First-principles data

Task: estimate the r2SCAN result for Dy6O8(O2) (No. 12).
Answer: formation energy per atom -3.61 eV per atom

Task: estimate the r2SCAN result for K2NaFe3Se4 (C2).
Answer: formation energy per atom -0.78 eV per atom

Q: What does r2SCAN give for LiCu2P (No. 63)?
A: The formation energy per atom is -0.32 eV per atom.

Q: What does r2SCAN give for PtTcF8 (C2)?
A: The formation energy per atom is -1.91 eV per atom.

Q: What does HSE06 give for CeCu3Cr4O12 (No. 204)?
A: The formation energy per atom is -1.86 eV per atom.

Q: What does r2SCAN give for Na2GaSb (Fm-3m)?
A: The formation energy per atom is -0.27 eV per atom.

Task: estimate the r2SCAN result for LiMgInPb3 (C2).
Answer: formation energy per atom -0.10 eV per atom

When NaNbO3 (orthorhombic, Pbcm) is measured, the formation enthalpy is -1287 kJ/mol (298 K).
Task: estimate the r2SCAN+rVV10 result for ilmenite-type NaNbO3 (R-3).
Answer: formation energy per atom -2.77 eV per atom